Calculated properties

| Formula | Symmetry | Method | Result | lab value |
|---|---|---|---|---|
| Cd3Li2O4 | C2/m, monoclinic | HSE06 | computed lowest direct bandgap 1.94 eV; computed band gap in the presence of spin-orbit coupling 1.59 eV | - |
| wurtzite AlSb | - | HSE06+D3 | computed lowest direct bandgap 1.71 eV; computed band gap in the presence of spin-orbit coupling 1.40 eV; mass density 4.39 g cm⁻³; energy above the convex hull of competing phases 9 meV per atom | AlSb (F-43m): band gap = 1.58 eV (indirect), density = 4.3 g/cm³; AlSb (phase not stated): smallest direct gap = 2.2 eV (77 K) |